DFT results

When the reaction O-H* + InMe3 → O-InMe2* + CH4 (InMe3 = trimethylindium) at a full inhibitor layer of (dimethylamino)trimethylsilane (bound by SiMe3(NMe2) + H* → SiC3H9* + C2H7N; 2.8 per nm²), less one molecule per cell, on a-SiO₂ slab with 4.1 surface OH per nm² (1.45 nm² cell) is calculated with r²SCAN+rVV10 (remark: one patch of a glass that a learned potential made; the slab has a lower form), the reacting H···C separation at the transition state is 1.52 angstrom, the shorter active In-O distance in the transition state is 2.41 angstrom, the longer active In-O distance in the transition state is 2.69 angstrom, the reacting O···H separation at the transition state is 1.13 angstrom and the reacting In···C separation at the transition state is 2.42 angstrom.